Computed values

## Ge (Fd-3m), Ti on Ge's site at the intrinsic stacking fault on (111), charge 0, relative to its site in the bulk
r2SCAN (VASP) results
remark: not checked against measurements
relative energy of the site with local hexagonal stacking at a distance of 0.4 Å from the middle of the fault: -0.177 eV
relative energy of the site with local hexagonal stacking at a distance of 2.9 Å from the middle of the fault: -0.126 eV
site energy at 3.7 Å from the fault center (cubic stacking): -0.057 eV
site energy at 10.3 Å from the fault center (cubic stacking): -0.002 eV